Relaxed structures from a DFT study of Ni at the coincidence interface of Cu(111) with C-terminated 3C-SiC(-1-1-1)

They can include metastable forms and reference structures, such as a clean host or a free molecule. Learned potentials proposed many of the starting structures, and made any amorphous part.

A periodic cell (C36Cu90NiSi36), relaxed in r2SCAN with the first 31 atoms held:
163
Lattice="8.8487 2.1895 0 -6.3205 6.5684 0 0 0 24.6943" pbc="T T T"
C 0.001 0.001 20.831
C 5.888 1.471 20.833
C -2.095 2.19 20.832
C 0.859 2.926 20.833
C 3.794 3.65 20.831
C -1.263 5.11 20.837
C 1.683 5.849 20.832
C 4.634 6.554 20.833
C -3.376 7.291 20.832
Si -0.4 1.711 21.481
Si 2.542 2.426 21.503
Si 5.48 3.178 21.503
Si -2.523 3.886 21.495
Si 0.427 4.63 21.495
Si 3.36 5.346 21.503
Si -4.638 6.063 21.481
Si -1.692 6.813 21.495
Si 1.25 7.556 21.481
Cu 0.001 0.001 23.526
Cu -1.202 2.199 23.702
Cu 1.297 2.203 23.661
Cu 3.759 2.185 23.695
Cu 6.296 2.212 23.661
Cu 2.542 4.413 23.695
Cu 5.08 4.353 23.695
Cu -3.814 6.512 23.702
Cu 3.789 6.536 23.661
Cu 1.228 6.618 23.702
Cu -2.509 4.327 23.794
Cu 0.038 4.422 23.794
Cu -1.317 6.581 23.794
Cu 2.548 1.445 1.094
Cu 0.026 1.45 1.054
Cu 5.068 1.48 1.114
Cu -1.242 3.645 1.123
Cu 1.291 3.635 1.112
Cu 3.801 3.648 1.113
Cu 6.335 3.663 1.095
Cu -5.062 5.825 1.055
Cu -2.528 5.827 1.124
Cu 2.522 5.833 1.094
Cu 5.046 5.828 1.114
Cu 0.005 5.85 1.123
Cu 1.27 8.045 1.055
Cu 1.284 0.718 3.139
Cu 7.609 2.917 3.138
Cu 2.541 7.296 3.139
Cu -2.512 2.917 3.169
Cu 0.027 2.903 3.159
Cu 2.556 2.904 3.169
Cu 5.081 2.927 3.171
Cu -3.786 5.102 3.162
Cu -1.244 5.103 3.175
Cu 1.282 5.098 3.168
Cu 3.799 5.102 3.17
Cu -2.503 7.295 3.17
Cu 0.024 7.305 3.161
Cu -1.238 2.179 5.219
Cu 1.298 2.172 5.223
Cu 3.832 2.18 5.234
Cu 6.356 2.186 5.223
Cu -2.506 4.375 5.225
Cu 0.027 4.361 5.226
Cu 2.554 4.363 5.235
Cu 5.079 4.377 5.232
Cu -6.291 6.558 5.212
Cu -3.764 6.561 5.222
Cu -1.228 6.56 5.226
Cu 1.295 6.557 5.222
Cu 3.811 6.561 5.224
Cu 0.032 1.445 7.274
Cu 2.575 1.449 7.29
Cu 5.111 1.447 7.293
Cu -1.239 3.637 7.289
Cu 1.297 3.624 7.292
Cu 3.83 3.637 7.301
Cu 6.351 3.642 7.291
Cu -5.021 5.83 7.282
Cu -2.482 5.835 7.29
Cu 0.046 5.814 7.288
Cu 2.567 5.821 7.295
Cu 5.087 5.836 7.29
Cu 1.313 8.009 7.284
Cu 1.301 0.718 9.339
Cu 0.015 2.893 9.342
Cu 7.625 2.885 9.338
Cu -3.744 5.131 9.338
Cu 0.09 7.259 9.345
Ni 2.593 7.282 9.333
Cu -2.513 2.92 9.359
Cu 2.574 2.894 9.366
Cu 5.105 2.91 9.368
Cu -1.21 5.096 9.356
Cu 1.328 5.067 9.355
Cu 3.833 5.107 9.364
Cu -2.446 7.304 9.363
Cu 2.566 8.713 11.345
Cu -1.325 2.137 11.383
Cu 6.357 2.062 11.388
Cu 1.218 2.222 11.392
Cu 0.015 4.326 11.439
Cu -2.462 4.432 11.429
Cu -1.15 6.515 11.443
Cu 1.429 6.462 11.369
Cu 3.944 6.611 11.372
Cu -3.719 6.669 11.381
Cu 3.827 2.187 11.486
Cu 5.109 4.347 11.483
Cu 2.621 4.356 11.469
C 3.789 3.655 13.235
C -1.266 5.114 13.229
C -0.004 0.009 13.326
C 2.954 0.751 13.282
C 0.822 2.933 13.276
C -4.205 4.394 13.282
C 6.72 4.384 13.275
C 1.689 5.831 13.286
C -0.424 8.017 13.28
Si -0.434 1.707 13.877
Si 2.514 2.447 13.871
Si 5.473 3.154 13.872
Si -2.53 3.896 13.887
Si 0.419 4.633 13.892
Si 3.378 5.364 13.872
Si -4.638 6.097 13.875
Si -1.693 6.816 13.889
Si 1.268 7.542 13.876
C -0.43 1.712 15.789
C 2.524 2.443 15.779
C 5.471 3.164 15.78
C -2.527 3.901 15.788
C 0.414 4.628 15.791
C 3.374 5.355 15.78
C -4.631 6.09 15.789
C -1.686 6.812 15.789
C 1.262 7.541 15.79
Si 1.259 1.223 16.405
Si 4.208 1.949 16.407
Si 7.16 2.678 16.406
Si -0.845 3.41 16.418
Si 2.105 4.144 16.409
Si 5.057 4.868 16.408
Si -2.952 5.6 16.417
Si -0.002 6.331 16.418
Si 2.95 7.061 16.406
C 1.263 1.221 18.305
C 4.208 1.948 18.306
C 7.161 2.679 18.306
C -0.84 3.411 18.313
C 2.107 4.143 18.307
C 5.06 4.865 18.306
C -2.951 5.594 18.312
C -0.004 6.331 18.313
C 2.95 7.057 18.305
Si 0 0.003 18.925
Si 5.895 1.467 18.935
Si -2.101 2.192 18.935
Si 0.848 2.923 18.935
Si 3.792 3.652 18.934
Si -1.265 5.112 18.943
Si 1.682 5.847 18.935
Si 4.633 6.565 18.935
Si -3.375 7.296 18.935

A periodic cell (C36Cu90NiSi36), relaxed in r2SCAN with the first 31 atoms held:
163
Lattice="8.8487 2.1895 0 -6.3205 6.5684 0 0 0 24.6943" pbc="T T T"
C 0.001 0.001 20.831
C 5.888 1.471 20.833
C -2.095 2.19 20.832
C 0.859 2.926 20.833
C 3.794 3.65 20.831
C -1.263 5.11 20.837
C 1.683 5.849 20.832
C 4.634 6.554 20.833
C -3.376 7.291 20.832
Si -0.4 1.711 21.481
Si 2.542 2.426 21.503
Si 5.48 3.178 21.503
Si -2.523 3.886 21.495
Si 0.427 4.63 21.495
Si 3.36 5.346 21.503
Si -4.638 6.063 21.481
Si -1.692 6.813 21.495
Si 1.25 7.556 21.481
Cu 0.001 0.001 23.526
Cu -1.202 2.199 23.702
Cu 1.297 2.203 23.661
Cu 3.759 2.185 23.695
Cu 6.296 2.212 23.661
Cu 2.542 4.413 23.695
Cu 5.08 4.353 23.695
Cu -3.814 6.512 23.702
Cu 3.789 6.536 23.661
Cu 1.228 6.618 23.702
Cu -2.509 4.327 23.794
Cu 0.038 4.422 23.794
Cu -1.317 6.581 23.794
Cu 2.541 1.449 1.094
Cu 0.019 1.454 1.055
Cu 5.061 1.483 1.114
Cu -1.248 3.648 1.124
Cu 1.284 3.638 1.113
Cu 3.795 3.651 1.114
Cu 6.328 3.666 1.095
Cu -5.069 5.829 1.055
Cu -2.534 5.83 1.124
Cu 2.515 5.837 1.094
Cu 5.04 5.832 1.114
Cu -0.002 5.853 1.124
Cu 1.264 8.048 1.055
Cu 1.272 0.724 3.139
Cu 7.597 2.925 3.139
Cu 2.529 7.303 3.14
Cu -2.525 2.924 3.171
Cu 0.015 2.909 3.16
Cu 2.542 2.91 3.17
Cu 5.069 2.933 3.171
Cu -3.798 5.109 3.162
Cu -1.256 5.109 3.176
Cu 1.27 5.104 3.17
Cu 3.786 5.109 3.171
Cu -2.516 7.301 3.17
Cu 0.012 7.312 3.161
Cu -1.256 2.188 5.223
Cu 1.279 2.181 5.226
Cu 3.813 2.191 5.233
Cu 6.337 2.197 5.223
Cu -2.524 4.385 5.226
Cu 0.008 4.37 5.228
Cu 2.535 4.371 5.235
Cu 5.061 4.387 5.233
Cu -6.31 6.569 5.212
Cu -3.781 6.571 5.223
Cu -1.246 6.57 5.226
Cu 1.277 6.567 5.223
Cu 3.793 6.572 5.225
Cu 0.008 1.457 7.281
Cu 2.553 1.464 7.293
Cu 5.085 1.46 7.293
Cu -1.264 3.65 7.292
Cu 1.274 3.636 7.294
Cu 3.807 3.648 7.304
Cu 6.324 3.655 7.295
Cu -5.042 5.846 7.28
Cu 0.022 5.825 7.29
Cu 2.543 5.827 7.293
Cu 5.062 5.849 7.294
Cu -2.505 5.85 7.29
Cu 1.285 8.025 7.281
Cu 1.274 0.743 9.344
Cu -0.018 2.912 9.343
Cu 7.596 2.907 9.344
Cu -3.763 5.146 9.343
Cu 0.046 7.272 9.343
Cu 2.563 7.299 9.344
Cu -2.543 2.935 9.366
Cu 2.546 2.913 9.374
Cu 5.08 2.922 9.374
Cu -1.244 5.111 9.361
Cu 1.289 5.072 9.365
Cu 3.807 5.112 9.373
Cu -2.48 7.322 9.366
Cu -1.358 2.135 11.385
Cu 6.353 2.074 11.392
Cu 1.172 2.235 11.393
Cu -2.504 4.442 11.439
Cu -0.03 4.352 11.441
Cu -1.194 6.54 11.442
Cu 1.388 6.498 11.383
Ni -6.304 6.568 11.356
Cu 3.907 6.642 11.391
Cu -3.767 6.697 11.385
Cu 3.804 2.208 11.488
Cu 2.568 4.378 11.484
Cu 5.068 4.368 11.488
C 3.795 3.652 13.235
C -1.261 5.112 13.23
C 0.003 0.003 13.297
C 2.962 0.751 13.285
C 0.83 2.931 13.283
C -4.196 4.391 13.286
C 6.724 4.382 13.282
C 1.698 5.824 13.285
C -0.419 8.013 13.282
Si -0.428 1.702 13.869
Si 2.52 2.445 13.873
Si 5.477 3.152 13.873
Si -2.522 3.894 13.892
Si 0.424 4.63 13.893
Si 3.387 5.359 13.874
Si -4.631 6.096 13.869
Si -1.687 6.812 13.892
Si 1.275 7.538 13.869
C -0.425 1.708 15.785
C 2.529 2.442 15.781
C 5.475 3.161 15.78
C -2.522 3.899 15.791
C 0.419 4.626 15.791
C 3.379 5.353 15.781
C -4.629 6.089 15.785
C -1.682 6.81 15.791
C 1.267 7.539 15.785
Si 1.263 1.221 16.404
Si 4.212 1.947 16.409
Si 7.165 2.675 16.404
Si -0.84 3.407 16.417
Si 2.109 4.142 16.41
Si 5.062 4.866 16.409
Si -2.949 5.598 16.417
Si 0.003 6.329 16.417
Si 2.955 7.059 16.404
C 1.265 1.219 18.305
C 4.211 1.946 18.307
C 7.164 2.677 18.305
C -0.837 3.408 18.312
C 2.11 4.142 18.307
C 5.062 4.864 18.307
C -2.949 5.593 18.312
C -0.001 6.33 18.312
C 2.952 7.056 18.305
Si 0.002 0.002 18.925
Si 5.897 1.466 18.935
Si -2.099 2.191 18.935
Si 0.85 2.922 18.935
Si 3.794 3.651 18.935
Si -1.262 5.111 18.942
Si 1.685 5.846 18.935
Si 4.635 6.564 18.935
Si -3.373 7.295 18.935

A periodic cell (C36Cu90NiSi36), relaxed in r2SCAN with the first 31 atoms held:
163
Lattice="8.8487 2.1895 0 -6.3205 6.5684 0 0 0 24.6943" pbc="T T T"
C 0.001 0.001 20.831
C 5.888 1.471 20.833
C -2.095 2.19 20.832
C 0.859 2.926 20.833
C 3.794 3.65 20.831
C -1.263 5.11 20.837
C 1.683 5.849 20.832
C 4.634 6.554 20.833
C -3.376 7.291 20.832
Si -0.4 1.711 21.481
Si 2.542 2.426 21.503
Si 5.48 3.178 21.503
Si -2.523 3.886 21.495
Si 0.427 4.63 21.495
Si 3.36 5.346 21.503
Si -4.638 6.063 21.481
Si -1.692 6.813 21.495
Si 1.25 7.556 21.481
Cu 0.001 0.001 23.526
Cu -1.202 2.199 23.702
Cu 1.297 2.203 23.661
Cu 3.759 2.185 23.695
Cu 6.296 2.212 23.661
Cu 2.542 4.413 23.695
Cu 5.08 4.353 23.695
Cu -3.814 6.512 23.702
Cu 3.789 6.536 23.661
Cu 1.228 6.618 23.702
Cu -2.509 4.327 23.794
Cu 0.038 4.422 23.794
Cu -1.317 6.581 23.794
Cu 0.014 1.461 1.055
Cu 2.535 1.456 1.093
Cu 5.055 1.49 1.112
Cu 1.279 3.645 1.114
Cu -1.254 3.655 1.124
Cu 3.789 3.659 1.112
Cu 6.323 3.674 1.094
Cu -5.075 5.836 1.054
Cu -2.54 5.837 1.123
Cu 2.509 5.844 1.095
Cu 5.034 5.839 1.114
Cu -0.007 5.86 1.123
Cu 1.259 8.055 1.054
Cu 1.262 0.738 3.138
Cu 7.586 2.938 3.138
Cu 2.518 7.317 3.14
Cu -2.536 2.938 3.17
Cu 0.004 2.923 3.161
Cu 2.532 2.924 3.169
Cu 5.057 2.947 3.168
Cu -3.809 5.122 3.162
Cu -1.267 5.123 3.175
Cu 1.258 5.117 3.17
Cu 3.775 5.122 3.171
Cu -2.525 7.315 3.168
Cu 0.001 7.326 3.159
Cu -0.005 0.024 5.213
Cu -1.272 2.209 5.221
Cu 1.263 2.202 5.224
Cu 3.797 2.21 5.231
Cu 6.321 2.218 5.219
Cu -2.539 4.403 5.228
Cu -0.008 4.39 5.23
Cu 2.517 4.389 5.236
Cu 5.044 4.407 5.232
Cu -3.796 6.591 5.219
Cu -1.261 6.589 5.224
Cu 1.26 6.587 5.221
Cu 3.777 6.591 5.223
Cu -0.013 1.492 7.284
Cu 2.531 1.489 7.286
Cu 5.065 1.486 7.289
Cu -1.28 3.673 7.299
Cu 1.248 3.66 7.299
Cu 3.785 3.672 7.3
Cu 6.305 3.681 7.287
Cu -5.063 5.873 7.274
Cu -2.527 5.875 7.288
Cu 0.001 5.853 7.289
Cu 2.52 5.852 7.291
Cu 5.041 5.875 7.293
Cu 1.263 8.052 7.274
Cu 1.247 0.788 9.339
Ni -0.038 2.938 9.334
Cu 7.573 2.953 9.336
Cu -3.797 5.182 9.344
Cu 0.024 7.309 9.342
Cu 2.534 7.323 9.337
Cu 2.508 2.948 9.367
Cu -2.557 2.97 9.358
Cu 5.054 2.955 9.363
Cu -1.271 5.136 9.354
Cu 1.253 5.093 9.363
Cu 3.783 5.139 9.368
Cu -2.506 7.355 9.357
Cu -0.004 0.033 11.349
Cu 6.311 2.119 11.387
Cu -1.378 2.204 11.371
Cu 1.146 2.309 11.378
Cu -0.091 4.395 11.418
Cu -2.545 4.487 11.441
Cu 1.339 6.524 11.382
Cu -1.227 6.59 11.436
Cu -3.775 6.734 11.379
Cu 3.881 6.652 11.39
Cu 3.763 2.261 11.473
Cu 2.534 4.429 11.49
Cu 5.044 4.393 11.481
C 3.8 3.646 13.236
C -1.255 5.107 13.227
C 2.966 0.742 13.285
C 0.837 2.92 13.291
C -4.19 4.386 13.28
C 6.734 4.373 13.277
C 1.704 5.819 13.275
C -6.312 6.563 13.328
C -0.411 8.007 13.277
Si -0.422 1.694 13.876
Si 2.526 2.437 13.875
Si 5.484 3.146 13.87
Si -2.515 3.886 13.887
Si 0.429 4.622 13.886
Si 3.392 5.355 13.873
Si -4.625 6.088 13.877
Si -1.681 6.806 13.891
Si 1.28 7.53 13.876
C -0.421 1.704 15.79
C 2.534 2.436 15.783
C 5.48 3.157 15.778
C -2.518 3.894 15.788
C 0.423 4.622 15.788
C 3.382 5.348 15.78
C -4.623 6.083 15.79
C -1.678 6.805 15.79
C 1.269 7.532 15.789
Si 1.268 1.217 16.406
Si 4.216 1.943 16.409
Si 7.168 2.67 16.405
Si -0.836 3.404 16.417
Si 2.113 4.138 16.408
Si 5.065 4.861 16.407
Si -2.944 5.593 16.417
Si 0.006 6.323 16.418
Si 2.958 7.054 16.406
C 1.268 1.217 18.306
C 4.213 1.944 18.307
C 7.166 2.674 18.305
C -0.835 3.407 18.312
C 2.112 4.14 18.307
C 5.064 4.861 18.306
C -2.946 5.59 18.313
C 0.001 6.327 18.313
C 2.955 7.053 18.305
Si 5.899 1.463 18.935
Si -2.097 2.189 18.935
Si 0.852 2.92 18.935
Si 3.796 3.648 18.934
Si -1.26 5.108 18.944
Si 1.686 5.843 18.935
Si -6.317 6.568 18.926
Si 4.637 6.562 18.935
Si -3.37 7.292 18.935

A periodic cell (C36Cu90NiSi36), relaxed in r2SCAN with the first 31 atoms held:
163
Lattice="8.8487 2.1895 0 -6.3205 6.5684 0 0 0 24.6943" pbc="T T T"
C 0.001 0.001 20.831
C 5.888 1.471 20.833
C -2.095 2.19 20.832
C 0.859 2.926 20.833
C 3.794 3.65 20.831
C -1.263 5.11 20.837
C 1.683 5.849 20.832
C 4.634 6.554 20.833
C -3.376 7.291 20.832
Si -0.4 1.711 21.481
Si 2.542 2.426 21.503
Si 5.48 3.178 21.503
Si -2.523 3.886 21.495
Si 0.427 4.63 21.495
Si 3.36 5.346 21.503
Si -4.638 6.063 21.481
Si -1.692 6.813 21.495
Si 1.25 7.556 21.481
Cu 0.001 0.001 23.526
Cu -1.202 2.199 23.702
Cu 1.297 2.203 23.661
Cu 3.759 2.185 23.695
Cu 6.296 2.212 23.661
Cu 2.542 4.413 23.695
Cu 5.08 4.353 23.695
Cu -3.814 6.512 23.702
Cu 3.789 6.536 23.661
Cu 1.228 6.618 23.702
Cu -2.509 4.327 23.794
Cu 0.038 4.422 23.794
Cu -1.317 6.581 23.794
Cu 2.542 1.449 1.093
Cu 0.02 1.454 1.055
Cu 5.062 1.483 1.114
Cu -1.248 3.648 1.124
Cu 1.284 3.639 1.113
Cu 3.796 3.652 1.111
Cu 6.33 3.667 1.094
Cu -5.068 5.829 1.055
Cu -2.534 5.831 1.124
Cu 2.515 5.838 1.093
Cu 5.04 5.832 1.114
Cu -0.001 5.854 1.123
Cu 1.265 8.048 1.055
Cu 1.274 0.725 3.139
Cu 7.598 2.925 3.139
Cu 2.53 7.303 3.139
Cu -2.524 2.925 3.169
Cu 0.017 2.91 3.16
Cu 2.545 2.91 3.168
Cu 5.07 2.936 3.169
Cu -3.796 5.109 3.162
Cu -1.255 5.11 3.176
Cu 1.271 5.105 3.168
Cu 3.786 5.109 3.17
Cu -2.514 7.302 3.169
Cu 0.013 7.313 3.161
Cu -1.254 2.193 5.222
Cu 1.283 2.182 5.223
Cu 3.817 2.191 5.231
Cu 6.338 2.199 5.221
Cu -2.522 4.386 5.228
Cu 0.011 4.371 5.229
Cu 2.536 4.371 5.232
Cu 5.062 4.39 5.231
Cu -6.307 6.57 5.21
Cu -3.775 6.571 5.222
Cu -1.244 6.571 5.228
Cu 1.275 6.567 5.223
Cu 3.795 6.571 5.223
Cu 0.01 1.461 7.274
Cu 2.558 1.464 7.288
Cu 5.09 1.462 7.292
Cu 1.276 3.636 7.292
Cu 3.809 3.649 7.298
Cu -1.262 3.657 7.3
Cu 6.328 3.659 7.289
Cu -5.037 5.846 7.273
Cu -2.497 5.848 7.299
Cu 0.019 5.824 7.299
Cu 2.543 5.827 7.288
Cu 5.064 5.852 7.292
Cu 1.286 8.025 7.274
Cu 1.281 0.748 9.336
Cu -0.022 2.919 9.345
Cu 7.593 2.911 9.335
Ni -1.239 5.114 9.347
Cu -3.75 5.151 9.345
Cu 0.048 7.265 9.345
Cu 2.568 7.295 9.336
Cu -2.536 2.949 9.363
Cu 2.551 2.915 9.364
Cu 5.082 2.925 9.365
Cu 1.281 5.071 9.361
Cu 3.811 5.112 9.365
Cu -2.469 7.315 9.362
Cu -6.302 6.569 11.349
Cu 6.334 2.08 11.385
Cu -1.356 2.156 11.382
Cu 1.191 2.253 11.385
Cu -0.035 4.349 11.427
Cu -2.498 4.454 11.426
Cu -1.182 6.537 11.428
Cu 1.377 6.486 11.38
Cu 3.919 6.622 11.383
Cu -3.745 6.692 11.381
Cu 3.794 2.213 11.481
Cu 2.581 4.388 11.477
Cu 5.077 4.358 11.482
C 3.794 3.652 13.236
C -1.261 5.112 13.229
C 0.002 0.003 13.33
C 2.959 0.749 13.283
C 0.827 2.93 13.278
C -4.196 4.393 13.282
C 6.725 4.38 13.279
C 1.698 5.827 13.283
C -0.418 8.012 13.278
Si -0.43 1.703 13.877
Si 2.518 2.444 13.872
Si 5.478 3.151 13.871
Si -2.523 3.892 13.887
Si 0.424 4.63 13.888
Si 3.386 5.361 13.872
Si -4.631 6.095 13.877
Si -1.688 6.813 13.887
Si 1.274 7.537 13.876
C -0.426 1.71 15.789
C 2.528 2.441 15.78
C 5.475 3.161 15.779
C -2.522 3.898 15.789
C 0.418 4.626 15.789
C 3.378 5.353 15.78
C -4.627 6.088 15.79
C -1.683 6.809 15.789
C 1.265 7.537 15.79
Si 1.263 1.221 16.406
Si 4.211 1.947 16.407
Si 7.164 2.675 16.405
Si -0.841 3.408 16.418
Si 2.109 4.142 16.408
Si 5.061 4.865 16.407
Si -2.949 5.597 16.417
Si 0.001 6.328 16.418
Si 2.954 7.059 16.406
C 1.265 1.219 18.306
C 4.21 1.946 18.306
C 7.163 2.677 18.305
C -0.837 3.409 18.313
C 2.109 4.142 18.306
C 5.062 4.864 18.306
C -2.948 5.593 18.313
C -0.002 6.329 18.313
C 2.952 7.056 18.306
Si 0.001 0.002 18.925
Si 5.896 1.466 18.935
Si -2.099 2.191 18.935
Si 0.85 2.922 18.935
Si 3.794 3.651 18.934
Si -1.263 5.11 18.943
Si 1.684 5.846 18.935
Si 4.635 6.564 18.935
Si -3.373 7.295 18.935

A periodic cell (C36Cu90NiSi36), relaxed in r2SCAN with the first 31 atoms held:
163
Lattice="8.8487 2.1895 0 -6.3205 6.5684 0 0 0 24.6943" pbc="T T T"
C 0.001 0.001 20.831
C 5.888 1.471 20.833
C -2.095 2.19 20.832
C 0.859 2.926 20.833
C 3.794 3.65 20.831
C -1.263 5.11 20.837
C 1.683 5.849 20.832
C 4.634 6.554 20.833
C -3.376 7.291 20.832
Si -0.4 1.711 21.481
Si 2.542 2.426 21.503
Si 5.48 3.178 21.503
Si -2.523 3.886 21.495
Si 0.427 4.63 21.495
Si 3.36 5.346 21.503
Si -4.638 6.063 21.481
Si -1.692 6.813 21.495
Si 1.25 7.556 21.481
Cu 0.001 0.001 23.526
Cu -1.202 2.199 23.702
Cu 1.297 2.203 23.661
Cu 3.759 2.185 23.695
Cu 6.296 2.212 23.661
Cu 2.542 4.413 23.695
Cu 5.08 4.353 23.695
Cu -3.814 6.512 23.702
Cu 3.789 6.536 23.661
Cu 1.228 6.618 23.702
Cu -2.509 4.327 23.794
Cu 0.038 4.422 23.794
Cu -1.317 6.581 23.794
Cu 0.017 1.461 1.056
Cu 2.538 1.456 1.093
Cu 5.059 1.49 1.113
Cu 1.282 3.645 1.113
Cu -1.251 3.656 1.124
Cu 3.792 3.659 1.112
Cu 6.326 3.674 1.095
Cu -5.072 5.836 1.054
Cu -2.537 5.837 1.123
Cu 2.512 5.844 1.092
Cu 5.037 5.839 1.114
Cu -0.004 5.86 1.123
Cu 1.262 8.055 1.054
Cu 1.267 0.737 3.138
Cu 7.592 2.937 3.139
Cu 2.523 7.315 3.138
Cu -2.53 2.938 3.171
Cu 0.01 2.923 3.161
Cu 2.539 2.923 3.168
Cu 5.063 2.947 3.168
Cu -3.802 5.121 3.161
Cu -1.261 5.123 3.176
Cu 1.265 5.117 3.168
Cu 3.781 5.122 3.17
Cu -2.52 7.314 3.168
Cu 0.007 7.325 3.159
Cu 0.004 0.02 5.21
Cu -1.263 2.208 5.221
Cu 1.274 2.199 5.224
Cu 3.807 2.209 5.231
Cu 6.327 2.216 5.221
Cu -2.531 4.407 5.229
Cu 0.002 4.389 5.228
Cu 2.529 4.389 5.231
Cu 5.054 4.408 5.231
Cu -3.787 6.59 5.219
Cu -1.253 6.589 5.227
Cu 1.268 6.585 5.219
Cu 3.787 6.591 5.222
Cu 0.001 1.483 7.274
Cu 2.547 1.487 7.292
Cu 5.073 1.483 7.297
Cu -1.274 3.677 7.292
Cu 1.266 3.661 7.291
Cu 3.799 3.673 7.297
Cu 6.317 3.679 7.289
Cu -5.051 5.87 7.274
Cu -2.517 5.882 7.298
Cu 0.012 5.851 7.289
Cu 2.533 5.852 7.286
Cu 5.053 5.876 7.294
Cu 1.274 8.048 7.273
Cu 1.281 0.777 9.338
Cu -0.029 2.941 9.343
Cu 7.587 2.939 9.337
Cu -3.772 5.188 9.347
Cu 0.023 7.308 9.342
Cu 2.55 7.321 9.335
Ni -2.498 7.36 9.342
Cu 2.54 2.94 9.361
Cu 5.067 2.941 9.362
Cu -2.554 2.965 9.363
Cu 1.276 5.102 9.359
Cu 3.799 5.138 9.366
Cu -1.264 5.154 9.357
Cu 0.016 0.028 11.35
Cu 6.327 2.113 11.39
Cu -1.364 2.184 11.383
Cu 1.179 2.29 11.384
Cu -0.054 4.391 11.434
Cu -2.514 4.479 11.441
Cu 1.357 6.521 11.382
Cu -1.216 6.586 11.424
Cu 3.908 6.648 11.386
Cu -3.74 6.735 11.373
Cu 3.787 2.261 11.451
Cu 2.557 4.425 11.48
Cu 5.066 4.391 11.484
C 3.799 3.644 13.229
C -1.258 5.106 13.228
C 2.961 0.739 13.288
C 0.833 2.922 13.286
C -4.193 4.386 13.282
C 6.73 4.374 13.282
C 1.701 5.82 13.278
C -6.314 6.565 13.33
C -0.412 8.007 13.277
Si -0.425 1.696 13.878
Si 2.524 2.437 13.871
Si 5.482 3.144 13.87
Si -2.518 3.887 13.889
Si 0.427 4.623 13.889
Si 3.39 5.353 13.87
Si -4.627 6.087 13.878
Si -1.683 6.807 13.887
Si 1.277 7.532 13.877
C -0.423 1.705 15.79
C 2.532 2.437 15.78
C 5.477 3.157 15.779
C -2.52 3.894 15.79
C 0.421 4.622 15.789
C 3.38 5.347 15.779
C -4.625 6.082 15.791
C -1.68 6.805 15.789
C 1.268 7.532 15.79
Si 1.266 1.217 16.406
Si 4.214 1.943 16.408
Si 7.166 2.671 16.406
Si -0.838 3.404 16.418
Si 2.111 4.137 16.408
Si 5.063 4.861 16.407
Si -2.946 5.594 16.418
Si 0.004 6.324 16.418
Si 2.956 7.054 16.406
C 1.267 1.217 18.306
C 4.212 1.944 18.306
C 7.165 2.675 18.305
C -0.836 3.407 18.313
C 2.111 4.14 18.306
C 5.063 4.861 18.306
C -2.947 5.59 18.313
C 0 6.327 18.313
C 2.954 7.053 18.306
Si 5.898 1.463 18.935
Si -2.098 2.189 18.935
Si 0.851 2.92 18.935
Si 3.795 3.649 18.934
Si -1.261 5.108 18.944
Si 1.685 5.843 18.935
Si -6.318 6.568 18.925
Si 4.636 6.562 18.935
Si -3.371 7.292 18.935
